{"formula": "reaction Mo(Cp)* + H* → Mo* + CpH* on Mo/N-terminated β-Mo2N(001)", "xc": "harmonic transition-state theory on optB88-vdW//rev-vdW-DF2", "remark": "the same calculation in rev-vdW-DF2 missed its lab check on barriers; only an estimate, as no saddle converged", "common logarithm of the rate constant of the back reaction in s⁻¹ per site, at 300 °C and unit coverages": 6.4}
{"formula": "H2O(ads) → OH(ads) + H(ads) on Ir(211) at a F precoverage of 14.6 nm⁻²", "case": "supercell area of 1.09 nm²", "xc": "harmonic transition-state theory on RPBE//rev-vdW-DF2", "remark": "the layer rearranges into a lower form than its reference; the layer rearranges into a higher form than its reference, and a lower one may exist; the layer has a lower arrangement that the search missed; the barrier may be too high, as the path starts above the reactants' lowest state", "common logarithm of the rate constant of the back reaction in s⁻¹ per site, at 300 °C and unit coverages": 6.8}
{"formula": "SiH2I2* → SiHI2* + H* on a NiSi(111) slab (Ni/Si-terminated) with a preadsorbed EtCp coverage of 1.9 nm⁻²", "case": "supercell area of 1.54 nm²", "xc": "harmonic transition-state theory on RPBE//rev-vdW-DF2", "remark": "the saddle has no imaginary mode on a rigid slab", "common logarithm of the rate constant of the back reaction in s⁻¹ per site, at 300 °C and unit coverages": 1.1, "log10 of the reactive sticking coefficient at 300 °C, neglecting site blocking by the layer": -8.0}
{"formula": "Si3H8* → SiH3SiH2* + SiH3* on silicon-terminated C54-TiSi2(111) with 5.9 preadsorbed I/nm²", "case": "supercell area of 1.36 nm²", "xc": "harmonic transition-state theory on r2SCAN+rVV10//rev-vdW-DF2", "remark": "the same calculation in rev-vdW-DF2 missed its lab check on clean surfaces' barriers; the layer rearranges into a higher form than its reference, and a lower one may exist; the surface itself rearranges; the layer has a lower arrangement that the search missed", "common logarithm of the rate constant of the back reaction in s⁻¹ per site, at 300 °C and unit coverages": 0.0}
{"formula": "reaction Rh(C2H4)2(Cp)* → Rh(cyclo[CCHCHCHCH])(C2H4)2* + H* on Al/Rh-terminated RhAl(110)", "xc": "harmonic transition-state theory on RPBE//rev-vdW-DF2", "remark": "an adsorbate's ring lies on the surface, and has nearly left its metal", "common logarithm of the rate constant of the back reaction in s⁻¹ per site, at 300 °C and unit coverages": 6.1}
{"formula": "the reaction RhO(MeCp)* → RhO* + (MeCp)* on Rh(100)", "xc": "harmonic transition-state theory on optB88-vdW//rev-vdW-DF2", "remark": "the same calculation in rev-vdW-DF2 missed its lab check on barriers", "common logarithm of the rate constant of the back reaction in s⁻¹ per site, at 300 °C and unit coverages": 5.4}
{"formula": "reaction SiCl* + H* → HCl* + Si* on Si-terminated tetragonal MoSi2(112) precovered with 14.5 O per nm²", "case": "supercell area of 1.24 nm²", "xc": "harmonic transition-state theory on r2SCAN+rVV10//rev-vdW-DF2", "remark": "the same calculation in rev-vdW-DF2 missed its lab check on clean surfaces' barriers; the surface itself rearranges; the layer rearranges into a higher form than its reference, and a lower one may exist; the layer has a lower arrangement that the search missed; the barrier may be too high, as the path starts above the reactants' lowest state; may include a further rebuilding of the surface", "common logarithm of the rate constant of the back reaction in s⁻¹ per site, at 300 °C and unit coverages": -4.8}
{"formula": "dissociation of adsorbed HCHO into adsorbed HCO and H on the Ru(0001) surface precovered with 1.9 MeCp ligands per nm²", "case": "supercell area of 1.59 nm²", "xc": "harmonic transition-state theory on r2SCAN+rVV10//rev-vdW-DF2", "remark": "the same calculation in rev-vdW-DF2 missed its lab check on clean surfaces' barriers; an adsorbed state may be short-lived", "common logarithm of the rate constant of the back reaction in s⁻¹ per site, at 300 °C and unit coverages": 6.5}
{"formula": "the reaction NH* + O* → OH* + N* on Sc/Si-terminated ScSi(010) (axes c < a < b)", "xc": "harmonic transition-state theory on optB88-vdW//rev-vdW-DF2", "remark": "the same calculation in rev-vdW-DF2 missed its lab check on barriers", "common logarithm of the rate constant of the back reaction in s⁻¹ per site, at 300 °C and unit coverages": 12.7}
{"formula": "reaction HCl* → Cl* + H* on Ru/Si-terminated CsCl-type RuSi(110) precovered with 8.2 Cl per nm²", "case": "supercell area of 0.97 nm²", "xc": "harmonic transition-state theory on r2SCAN+rVV10//rev-vdW-DF2", "remark": "the same calculation in rev-vdW-DF2 missed its lab check on clean surfaces' barriers; the surface itself rearranges; the layer rearranges into a higher form than its reference, and a lower one may exist; the layer rearranges into a lower form than its reference; the layer has a lower arrangement that the search missed; the search may have missed a lower arrangement of the layer", "common logarithm of the rate constant of the back reaction in s⁻¹ per site, at 300 °C and unit coverages": 9.5}
{"formula": "Cl loss from SiHCl3* to give SiHCl2* and Cl* on the Si-terminated (111) facet of NiSi2 already carrying 15.6 Ni adatoms per nm²", "case": "supercell area of 1.15 nm²", "xc": "harmonic transition-state theory on optB88-vdW//rev-vdW-DF2", "remark": "the same calculation in rev-vdW-DF2 missed its lab check on clean surfaces' barriers; may be too fast, as any rise to the separated fragments isn't counted; a reactant or product has no intact minimum", "common logarithm of the rate constant of the back reaction in s⁻¹ per site, at 300 °C and unit coverages": 7.9}
{"formula": "Si2H6* dissociation to 2 SiH3* on the Mo(321) surface covered with 3.0 (CH3)3CN per nm²", "case": "supercell area of 1.67 nm²", "xc": "harmonic transition-state theory on r2SCAN+rVV10//rev-vdW-DF2", "remark": "the same calculation in rev-vdW-DF2 missed its lab check on clean surfaces' barriers; the layer has a lower arrangement that the search missed; the layer rearranges into a higher form than its reference, and a lower one may exist; the search may have missed a lower arrangement of the layer; the path may rise further; only an estimate, as no saddle converged; may be too fast, as any rise to the separated fragments isn't counted; further bonds break past the saddle", "common logarithm of the rate constant of the back reaction in s⁻¹ per site, at 300 °C and unit coverages": -18.6}